dissociation of C$_{6}$H$_{15}$NO$_{3}$ into H⁺ and C$_{6}$H$_{14}$NO$_{3}$⁻ in aqueous solution, ligand, in any protonation state: triethanolamine / ωB97M-V/C-PCM//B3LYP-D4 with no outer waters and a literature proton hydration energy (remark: the same calculation in ωB97M-V/SMD missed its lab check) / acid ionization constant (pK_a) at 25 °C: 21.1